ωB97X-D3(BJ) gives the reactant complex of the gas-phase ligand exchange Ni(acac)2 + AlH(CH3)2 → NiH(acac) + Al(acac)(CH3)2 (triplet; acac: acetylacetonate) a length of the additional Ni-C bond between the two reactants of 2.34 angstrom, a MBO(Ni–C) for the additional bond between reactants 1 and 2 of 0.33, a sum of Hirshfeld atomic charges Σq over the fragment from reactant 1 of 0.20 e and a net spin population (α − β) on the first reactant moiety of 1.95.